AuSbO4 in C2/c by HLE16 → mean electronic relative permittivity 4.352, long-wavelength refractive index (mean over directions) 2.086
ordered LaSe1.5S0.5 in Imm2 by DFT (PBEsol) (remark: doubtful) → mean electronic relative permittivity 7.449, long-wavelength refractive index (mean over directions) 2.729
ordered Al0.25In0.75P in P-43m, -3% axial strain in the [111] direction by DFT (PBEsol) (remark: doubtful) → mean electronic relative permittivity 10.25, long-wavelength refractive index (mean over directions) 3.201
Au3VTe4 in P-43m by AK13 (remark: doubtful) → mean electronic relative permittivity 10.45, long-wavelength refractive index (mean over directions) 3.233
Sc2CuAgSe4 in Cm, under 1.5 GPa by DFT (PBEsol) (remark: doubtful) → mean electronic relative permittivity 12.12, long-wavelength refractive index (mean over directions) 3.482
BeHF in I212121 by DFT (r2SCAN) → mean electronic relative permittivity 2.077, long-wavelength refractive index (mean over directions) 1.441
BaGaAlS4 in P4/nbm by DFT (PBEsol) → mean electronic relative permittivity 4.941, long-wavelength refractive index (mean over directions) 2.223, birefringence (extraordinary less ordinary index) 0.152
Mg4PAsI2 in P2/m by DFT (PBEsol) (remark: doubtful) → mean electronic relative permittivity 7.927, long-wavelength refractive index (mean over directions) 2.816
Rb2SiF2Cl4 in C2/m by DFT (PBEsol) → mean electronic relative permittivity 2.470, long-wavelength refractive index (mean over directions) 1.571
Tl2SBr2Cl4 in I4/mmm by DFT (PBEsol) → mean electronic relative permittivity 5.796, long-wavelength refractive index (mean over directions) 2.408
SrAgSCl in P4/nmm, -1.2% axial strain in the [001] direction by DFT (PBEsol) (remark: doubtful) → mean electronic relative permittivity 5.954, long-wavelength refractive index (mean over directions) 2.440
Na2Ag2ThS4 in C2/m by r2SCAN+D4 → mean electronic relative permittivity 5.236, long-wavelength refractive index (mean over directions) 2.288
Ba3CaTa2O9 in P-3m1 by DFT (PBEsol) → mean electronic relative permittivity 4.624, long-wavelength refractive index (mean over directions) 2.150, birefringence (extraordinary less ordinary index) -0.035
ordered MgS0.8Te0.2 in R3m by DFT (PBEsol) (remark: doubtful) → mean electronic relative permittivity 4.573, long-wavelength refractive index (mean over directions) 2.139
orthorhombic LaYO3 in Pnma, (001) in-plane biaxial strain of +2.4% by r2SCAN+D3(BJ)-ATM → mean electronic relative permittivity 4.231, long-wavelength refractive index (mean over directions) 2.057
zinc-blende MgTe by PBEsol+D3(BJ)-ATM → mean electronic relative permittivity 5.616, long-wavelength refractive index (mean over directions) 2.370, birefringence (extraordinary less ordinary index) 0.000
SrAcGaO4 in I4mm by HLE16 → mean electronic relative permittivity 3.811, long-wavelength refractive index (mean over directions) 1.952, birefringence (extraordinary less ordinary index) 0.016
ZnSiN2 in I-42d by GAM → mean electronic relative permittivity 4.849, long-wavelength refractive index (mean over directions) 2.202, birefringence (extraordinary less ordinary index) -0.028 [experiment: ZnSiN2 (Pna21): refractive index = 2.18 (film, at 676.4 nm, in the basal plane, TM guided mode, assumed to be n_y)]
Cs2SbOF5 in I4mm by DFT-LDA → mean electronic relative permittivity 2.206, long-wavelength refractive index (mean over directions) 1.485, birefringence (extraordinary less ordinary index) 0.010
ordered Ga2Si0.5Ge0.5Se in I-4 by DFT (r2SCAN) (remark: doubtful) → mean electronic relative permittivity 11.57, long-wavelength refractive index (mean over directions) 3.402
Cs2CdCl3I in I4mm, fixed Cs2PbCl3I cell by DFT (PBEsol) → mean electronic relative permittivity 2.913, long-wavelength refractive index (mean over directions) 1.707, birefringence (extraordinary less ordinary index) -0.039
CsLiAgCl2I in P21 by DFT (r2SCAN) → mean electronic relative permittivity 2.910, long-wavelength refractive index (mean over directions) 1.706
Cs2Na2HgP2 in R-3m by DFT (PBEsol) (remark: doubtful) → mean electronic relative permittivity 5.683, long-wavelength refractive index (mean over directions) 2.384
Fr2RbBiH5F in I4mm by DFT (PBEsol) → mean electronic relative permittivity 3.973, long-wavelength refractive index (mean over directions) 1.993, birefringence (extraordinary less ordinary index) -0.171
MgB2Se4 in I4/m by DFT (PBEsol) → mean electronic relative permittivity 6.984, long-wavelength refractive index (mean over directions) 2.643
In2S2Se in Imm2 by HLE16 (remark: doubtful) → mean electronic relative permittivity 4.902, long-wavelength refractive index (mean over directions) 2.214
MgScNS in P4/mmm by PBEsol+D3(BJ)-ATM (remark: doubtful) → mean electronic relative permittivity 9.508, long-wavelength refractive index (mean over directions) 3.083
palmierite-type Sr3V2O8 by r2SCAN+D3(BJ)-ATM → mean electronic relative permittivity 3.612, long-wavelength refractive index (mean over directions) 1.901, birefringence (extraordinary less ordinary index) 0.012
AgAlTe2 in I-42d, -1.6% uniaxial strain along [110] by DFT (PBEsol) (remark: doubtful) → mean electronic relative permittivity 9.153, long-wavelength refractive index (mean over directions) 3.025
Rb2NbSeBr3Cl2 in Fmm2 by r2SCAN+D3(BJ)-ATM → mean electronic relative permittivity 3.772, long-wavelength refractive index (mean over directions) 1.942
CsK3Au2Sb2 in Pm by r2SCAN+D4 (remark: doubtful) → mean electronic relative permittivity 6.740, long-wavelength refractive index (mean over directions) 2.596
ordered Cs0.5Rb0.5Mg0.75Cd0.25P in Fmm2 by DFT (r2SCAN) → mean electronic relative permittivity 6.013, long-wavelength refractive index (mean over directions) 2.452